With DFT-PBEsol, we obtain for Re randomly substituted for Ta in Ta [Im-3m, #229] (12.0 defects per 100 lattice sites) a typical spacing from one rhenium atom to the closest other rhenium atom of 3.01 Å, a typical separation of Re from its nearest Ta neighbour of 2.74 Å and a typical spacing from one tantalum atom to the closest other tantalum atom of 2.79 Å.